Computed values

| formula | symmetry | system | theory | lowest optical phonon at the zone centre (negative if imaginary) [cm⁻¹] |
|---|---|---|---|---|
| NbPt₃S₆Se₂ | No. 10 | - | GFN1-xTB (tight binding) | -106.1 |
| wurtzite ZnSe | - | +1% biaxial strain in the (0001) plane | DFT-PBEsol | 51.98 |
| V₂WNb | No. 225 | - | PET-OMat-S (machine-learned potential) | 158.0 |
| Fe₂MnPtB₄ | No. 6 | - | MACE-MPA-0 (machine-learned potential) | 95.62 |